Crystal	System	Method	Remark	¹¹⁵In quadrupolar coupling constant C_Q [MHz]	Asymmetry parameter η of the electric field gradient tensor
a-InGaZnO<sub>4</sub> (cooling rate 3 K/ps)	In atom (bonded to 6 O; 3.72 Å from the defect) at interstitial H (charge -1; as H on metal; nearest metals Zn at 1.8 Å, In at 1.9 Å, Zn at 2.5 Å, In at 3.4 Å and Zn at 3.5 Å)	r2SCAN	such values missed their lab check, which had only other elements; a learned potential made the glass; usually not the lowest form at this charge; includes a lasting rearrangement of the glass	-166	0.57